In2Al4N3As3 [P3m1] (+3% shear strain between [0001] and [1-100]) was studied in rMS-RPBEl, where its density of electronic states g(E) within roughly 0.4 eV on either side of the Fermi level equals 0.081 states/eV per atom.
Within AM05, Ti2NbVO8 [P2/m] (+1.5% biaxial strain in the (001) plane) is found to have a density of electronic states g(E) within roughly 0.4 eV on either side of the Fermi level of 0.320 states/eV per atom, a spin polarisation in the vicinity of the Fermi level of 84.56 % and a max. atomic spin moment m_s of 1.610 μ_B.
Ti3C2As [P63/mmc] (-3% biaxial strain in the (10-10) plane, other dimensions held) was studied in r2SCAN+D3(BJ), where its density of electronic states g(E) within roughly 0.4 eV on either side of the Fermi level equals 0.374 states/eV per atom, its strain energy per atom equals 34.42 meV/atom and its average in-plane normal stress (+ tensile, − compressive) equals -16.68 GPa.
NiPtIr12 [P-1] was studied in LDA, where its density of electronic states g(E) within roughly 0.4 eV on either side of the Fermi level equals 1.087 states/eV per atom.
Within LDA, WCr2PtC [P4/mmm] is found to have a density of electronic states g(E) within roughly 0.4 eV on either side of the Fermi level of 1.060 states/eV per atom and a max. atomic spin moment m_s of 0.542 μ_B.
Zr2SnTiTe8 [C2/m] (+3% biaxial strain in the (001) plane) was studied in rev-vdW-DF2, where its density of electronic states g(E) within roughly 0.4 eV on either side of the Fermi level equals 0.494 states/eV per atom and its average in-plane normal stress (+ tensile, − compressive) equals 1.803 GPa.
TiSn2NbSe8 [P3m1] was studied in r2SCAN+D3(BJ), where its density of electronic states g(E) within roughly 0.4 eV on either side of the Fermi level equals 0.285 states/eV per atom, its Hill-averaged shear modulus G_H equals 23.26 GPa, its Hill Young's modulus E_H equals 57.50 GPa, its elastic constant C11 equals 123.4 GPa, its elastic constant C12 equals 29.98 GPa and its elastic constant C13 equals 11.33 GPa.
Within vdW-DF2, W3Hf2Ta3C8 [P2/m] (on the lattice of Cr3Hf2Ta3C8) is found to have a density of electronic states g(E) within roughly 0.4 eV on either side of the Fermi level of 0.289 states/eV per atom.